rhombohedral HfSi5N8 (space group R-3m, #166) was studied in PBEsol, where its electron band mass equals 0.45 m_0.

Within LDA, CdZnSSe (space group P3m1) (+1.5% biaxial strain in the (11-20) plane) is found to have an electron band mass of 0.09 m_0.

Within PBEsol, orthorhombic Pb2Cs2Br5I (space group Cmmm, #65) is found to have an electron band mass of 0.21 m_0.

Within PBEsol, HfWO5 (space group Pmm2) (+2% biaxial strain in the (001) plane) (remark: doubtful: the gap is so narrow that the bands may be inverted) is found to have an electron band mass of 0.63 m_0.

hexagonal BaLiP (space group P-62m, #189) was studied in PBEsol, where its electron band mass equals 0.36 m_0.

Within PBEsol, GaAlPSb (space group Pmm2) (remark: doubtful: the gap is so narrow that the bands may be inverted) is found to have an electron band mass of 0.15 m_0.

Within PBE+D3(BJ), MgCd2HgTe4 (space group Pm) is found to have an electron band mass of 0.08 m_0.

orthorhombic ZnMgGe2O6 (space group Pmc21, #26) was studied in LDA, where its electron band mass equals 0.27 m_0.

Within PBE, tetragonal Pb2LiRbCl6 (space group P4/mmm, #123) (at 3 GPa) is found to have an electron band mass of 0.53 m_0.

Within GLLB-SC, monoclinic Cd6SSe2Te3 (space group Cm, #8) is found to have an electron band mass of 0.09 m_0.

Within PBE, orthorhombic ScLaS3 (space group Pnma, #62) is found to have an electron band mass of 0.68 m_0.

Within PBEsol, tetragonal Zr2CaSrO6 (space group P4/mmm, #123) (in the SrCaTi2O6 lattice) is found to have an electron band mass of 0.43 m_0.

trigonal ordered Ga0.5Al0.5N (space group P3m1, #156) ((0001) in-plane biaxial strain of +4.5%, no out-of-plane cell relaxation) was studied in PBEsol, where its electron band mass equals 0.20 m_0.

CuHFCl (space group R3m) (+1% biaxial strain in the (0001) plane) was studied in PBE+D3(BJ), where its electron band mass equals 0.36 m_0.

YNbO4 (space group P-4m2) (at 4 GPa) was studied in PBEsol (remark: doubtful), where its electron band mass equals 0.59 m_0.

A 2D form of Sn3Ge5S4Se4 (ε_biax = +1% in plane) was studied in GLLB-SC, where its electron band mass equals 0.21 m_0.

Within r2SCAN, hexagonal ordered Sn0.5Si0.5O2 (space group P63mc, #186) is found to have an electron band mass of 0.51 m_0.

Within LDA, NaP2SbSe6 (space group C2) (remark: doubtful) is found to have an electron band mass of 0.72 m_0.

Within PBEsol, trigonal ordered Hg0.5Zn0.5S (space group P3m1, #156) is found to have an electron band mass of 0.07 m_0.

rhombohedral AlBi2ScO6 (space group R3, #146) was studied in AM05, where its electron band mass equals 0.56 m_0.

Within rev-vdW-DF2, trigonal W2SSeTe2 (space group P3m1, #156) (biaxially strained by -1.5% in the (0001) plane) is found to have an electron band mass of 0.52 m_0.

Within PBE, cubic VInSr2O6 (space group Fm-3m, #225) (in the Sr2InTaO6 lattice) is found to have an electron band mass of 2.19 m_0.

orthorhombic ordered Zr0.5Ti0.5O2 (space group Pmma, #51) (uniaxial strain ε = +1.5% along [010]) was studied in r2SCAN, where its electron band mass equals 0.78 m_0.

monoclinic ordered GeS0.5Se0.5 (space group P21/m, #11) (uniaxial strain ε = +0.75% along [010]) was studied in LDA, where its electron band mass equals 0.18 m_0.